MACE-MPA-0+D3(BJ) (machine-learned potential) run on orthorhombic diantimony triselenide, (100)-plane biaxial strain: -2.25%, cell clamped out of plane finished: energy relative to the unstrained structure = 6.715 meV/atom, average in-plane normal stress (+ tensile, − compressive) = -1.848 GPa